Calculated properties

Calculations on Fe$_{3}$PbSi$_{2}$ (P$\bar{6}$m2) with MACE-MPA-0 (machine-learned potential) yield a lowest q = 0 optical phonon frequency ν$_{opt}$ (minus sign if imaginary) of 105.2 cm-1.
With optB88-vdW, we obtain for ordered SnSe$_{0.75}$Te$_{0.25}$ (R$\bar{3}$m) (+1.5% (0001) biaxial strain) a lowest q = 0 optical phonon frequency ν$_{opt}$ (minus sign if imaginary) of -65.34 cm-1.
With MACE-MPA-0 (machine-learned potential), we obtain for MgRuAs (P-62m) a lowest q = 0 optical phonon frequency ν$_{opt}$ (minus sign if imaginary) of 88.38 cm-1.
Calculations on In$_{2}$Al$_{5}$P$_{3}$As$_{4}$ (R3m) (-1.5% uniaxial deformation along [0001]) with DFT (r2SCAN) yield a lowest q = 0 optical phonon frequency ν$_{opt}$ (minus sign if imaginary) of 38.00 cm-1, a direction-averaged optical dielectric constant of 8.412, an isotropically averaged refractive index n(λ → ∞) of 2.900 and an optical anisotropy Δn (n$_{e}$ − n$_{o}$) of -0.011.
Calculations on ordered Sn$_{1.5}$Si$_{1.5}$Pb (Amm2) (pressurized to 3 GPa) with MACE-MPA-0 (machine-learned potential) yield a lowest q = 0 optical phonon frequency ν$_{opt}$ (minus sign if imaginary) of 20.63 cm-1.
With DFT (r2SCAN), we obtain for BaCaCO3F2 (P63/mmc) a lowest q = 0 optical phonon frequency ν$_{opt}$ (minus sign if imaginary) of 64.77 cm-1, a direction-averaged optical dielectric constant of 2.684, an isotropically averaged refractive index n(λ → ∞) of 1.638 and an optical anisotropy Δn (n$_{e}$ − n$_{o}$) of -0.090.
With PET-OMat-S (machine-learned potential), we obtain for K$_{3}$MgCdBiO$_{6}$ (C2) a lowest q = 0 optical phonon frequency ν$_{opt}$ (minus sign if imaginary) of 90.29 cm-1.
With BEEF-vdW, we obtain for HfZr$_{2}$S$_{4}$Se$_{2}$ (P$\bar{3}$m1) a lowest q = 0 optical phonon frequency ν$_{opt}$ (minus sign if imaginary) of 12.97 cm-1.
Calculations on strontium peroxide (C2/c) with DFT (PBEsol) yield a lowest q = 0 optical phonon frequency ν$_{opt}$ (minus sign if imaginary) of 106.7 cm-1, an average lattice thermal conductivity at 300 K of 4.770 W/mK and an average lattice thermal conductivity of the isotopically pure crystal at 300 K of 4.779 W/mK.
With PET-MAD-S 1.6+D3(BJ) (machine-learned potential), we obtain for TeAsF (P3m1) (remark: doubtful: it relaxed to a cell whose proportions differ from the given one's by over 8%) a lowest q = 0 optical phonon frequency ν$_{opt}$ (minus sign if imaginary) of 54.14 cm-1.
Calculations on Na$_{2}$InGaH$_{4}$ (Amm2) (+2.4% uniaxial deformation along [001]) with DFT (PBEsol) yield a lowest q = 0 optical phonon frequency ν$_{opt}$ (minus sign if imaginary) of -30.56 cm-1.
Calculations on VSn$_{2}$Se$_{6}$ (R$\bar{3}$) with r2SCAN+D3(BJ) (remark: not the ground state; doubtful) yield a lowest q = 0 optical phonon frequency ν$_{opt}$ (minus sign if imaginary) of -123.6 cm-1.
Calculations on H4SnNCl3 (R3) (at 3 GPa) with r2SCAN+D3(BJ) yield a lowest q = 0 optical phonon frequency ν$_{opt}$ (minus sign if imaginary) of 45.07 cm-1.
Calculations on CaIrCu (Imma) with PET-OMAD-S (machine-learned potential) yield a lowest q = 0 optical phonon frequency ν$_{opt}$ (minus sign if imaginary) of 95.12 cm-1.
Calculations on Zr$_{2}$WTa$_{3}$ (R$\bar{3}$m) with PET-OMat-S (machine-learned potential) yield a lowest q = 0 optical phonon frequency ν$_{opt}$ (minus sign if imaginary) of 86.20 cm-1.
With DFT (PBEsol), we obtain for HfTi$_{2}$GeO$_{8}$ (Cmmm) a lowest q = 0 optical phonon frequency ν$_{opt}$ (minus sign if imaginary) of -54.67 cm-1.